{"formula": "F diffusing along the Σ11 (113)[1-10] STGB of fcc Ir", "xc": "RPBE", "remark": "the same calculation in r2SCAN missed its lab check", "segregation energy from its most stable site in bulk Ir (negative if bound) [eV]": -1.08}